{"formula": "AlGaNP(11-20) surface", "sg": "P3m1, No. 156", "case": "5.3 Å thick film", "xc": "PBE+D4", "remark": "doubtful: it includes the strain energy of another functional's geometry", "surface formation energy [J m⁻²]": 1.0}
{"formula": "eta2-AlCu(100) surface", "case": "6.0 Å thick film", "xc": "MACE-MPA-0 (machine-learned potential)", "surface formation energy [J m⁻²]": 1.3}
{"formula": "CoPt(11-20) surface", "sg": "R-3m, No. 166", "case": "8.0 Å thick film", "xc": "r2SCAN", "remark": "doubtful: it includes the strain energy of another functional's geometry", "surface formation energy [J m⁻²]": 2.1}
{"formula": "MgZn4O5", "sg": "I4/mmm", "case": "(110) surface, 4.3 Å film", "xc": "r2SCAN", "surface formation energy [J m⁻²]": 0.9}
{"formula": "Fe3Ni2", "sg": "R-3m", "case": "(0001) surface, 8.1 Å film", "xc": "PBE", "remark": "doubtful: it includes the strain energy of another functional's geometry", "surface formation energy [J m⁻²]": 2.2}
{"formula": "Sb2Te3(100) surface", "sg": "Immm, No. 71", "case": "6.5 Å thick film", "xc": "PBEsol", "surface formation energy [J m⁻²]": 0.3}
{"formula": "GePd2Si(100) surface", "sg": "P21, No. 4", "case": "9.8 Å thick film", "xc": "PET-MAD-S 1.6 (machine-learned potential)", "surface formation energy [J m⁻²]": 0.8}
{"formula": "hcp Cu(0001) surface", "case": "22.7 Å thick film", "experimental value": "Cu (Fm-3m): mean surface energy = 1.67 J/m² (near melting point)", "xc": "SevenNet-0 (machine-learned potential)", "surface formation energy [J m⁻²]": 1.3}
{"formula": "AlN(110) surface", "sg": "F-43m, No. 216", "case": "6.2 Å thick film", "xc": "PBE", "remark": "doubtful: it includes the strain energy of another functional's geometry", "surface formation energy [J m⁻²]": 2.4}
{"formula": "Cu2As", "sg": "P4/nmm", "case": "(001) surface, 5.9 Å film", "xc": "LDA", "remark": "doubtful: it includes the strain energy of another functional's geometry", "surface formation energy [J m⁻²]": 0.9}
{"formula": "AgCuSnSe3", "sg": "Cm", "case": "(010) surface, 8.3 Å film", "xc": "PET-MAD-S 1.6 (machine-learned potential)", "surface formation energy [J m⁻²]": 0.3}
{"formula": "wurtzite InN(10-10) surface", "case": "12.2 Å thick film", "xc": "r2SCAN", "surface formation energy [J m⁻²]": 1.4}
{"formula": "matlockite-type BrFSr(100) surface", "sg": "P4/nmm, No. 129", "case": "6.3 Å thick film", "xc": "PBEsol", "surface formation energy [J m⁻²]": 0.5}
{"formula": "ZrTa2C3", "sg": "P-3m1", "case": "(10-10) surface, 8.3 Å film", "xc": "PBE", "remark": "doubtful: it includes the strain energy of another functional's geometry", "surface formation energy [J m⁻²]": 3.6}
{"formula": "Au2LaSi2(100) surface", "sg": "I4/mmm, No. 139", "case": "6.6 Å thick film", "xc": "PW91", "remark": "doubtful: it includes the strain energy of another functional's geometry", "surface formation energy [J m⁻²]": 1.1}
{"formula": "Ge2PdPt(100) surface", "sg": "Pmn21, No. 31", "case": "7.3 Å thick film", "xc": "r2SCAN", "surface formation energy [J m⁻²]": 1.3}
{"formula": "Ta2VW3(010) surface", "sg": "Cmmm, No. 65", "case": "6.8 Å thick film", "xc": "PET-MAD-S 1.6 (machine-learned potential)", "surface formation energy [J m⁻²]": 3.1}
{"formula": "Br2CuLi(100) surface", "sg": "Pmn21, No. 31", "case": "4.0 Å thick film", "xc": "PBEsol", "surface formation energy [J m⁻²]": 0.1}
{"formula": "MoP(11-20) surface", "sg": "P-6m2, No. 187", "case": "8.1 Å thick film", "xc": "r2SCAN+SOC", "surface formation energy [J m⁻²]": 2.6}
{"formula": "tetragonal AsFe2(100) surface", "case": "5.5 Å thick film", "xc": "PBE", "surface formation energy [J m⁻²]": 1.4}
{"formula": "AgCu2Pt(110) surface", "sg": "Pmm2, No. 25", "case": "8.8 Å thick film", "xc": "EAM (force field)", "surface formation energy [J m⁻²]": 1.6}
{"formula": "CdMg4S5(100) surface", "sg": "I-4m2, No. 119", "case": "4.0 Å thick film", "xc": "PET-OMAD-S (machine-learned potential)", "surface formation energy [J m⁻²]": 0.5}
{"formula": "Ag", "sg": "R-3m", "case": "(11-20) surface, 5.7 Å film", "experimental value": "Ag (Fm-3m): mean surface energy = 1.14 J/m² (crystal-vapour)", "xc": "WC", "remark": "doubtful: it includes the strain energy of another functional's geometry", "surface formation energy [J m⁻²]": 1.2}
{"formula": "C2SiV(11-20) surface", "sg": "P3m1, No. 156", "case": "7.8 Å thick film", "xc": "PBE", "remark": "doubtful: it includes the strain energy of another functional's geometry", "surface formation energy [J m⁻²]": 2.3}
{"formula": "PdNiGaAs", "sg": "Pmn21", "case": "(100) surface, 3.5 Å film", "xc": "r2SCAN+rVV10", "remark": "doubtful: it includes the strain energy of another functional's geometry", "surface formation energy [J m⁻²]": 1.3}
{"formula": "CaZn2Sb2", "sg": "P-3m1", "case": "(10-11) surface, 13.8 Å film", "xc": "r2SCAN", "remark": "doubtful: it includes the strain energy of another functional's geometry", "surface formation energy [J m⁻²]": 0.4}
{"formula": "CsRb3(110) surface", "sg": "Fm-3m, No. 225", "case": "12.0 Å thick film", "xc": "PBEsol", "surface formation energy [J m⁻²]": 0.1}
{"formula": "CuO", "sg": "P42/mmc", "case": "(101) surface, 10.2 Å film", "xc": "RPBE", "remark": "doubtful: it includes the strain energy of another functional's geometry", "surface formation energy [J m⁻²]": 0.7}
{"formula": "Al4NiZn(100) surface", "sg": "I422, No. 97", "case": "6.0 Å thick film", "xc": "PBEsol", "surface formation energy [J m⁻²]": 1.2}
{"formula": "GeO4Si(100) surface", "sg": "C2/m, No. 12", "case": "13.1 Å thick film", "xc": "SevenNet-0 (machine-learned potential)", "surface formation energy [J m⁻²]": 1.6}
{"formula": "Li3Sb(11-20) surface", "sg": "P63/mmc, No. 194", "case": "6.8 Å thick film", "xc": "LDA", "surface formation energy [J m⁻²]": 0.7}
{"formula": "BiSbTe4(010) surface", "sg": "C2/m, No. 12", "case": "4.6 Å thick film", "xc": "r2SCAN", "remark": "doubtful: it includes the strain energy of another functional's geometry", "surface formation energy [J m⁻²]": 0.2}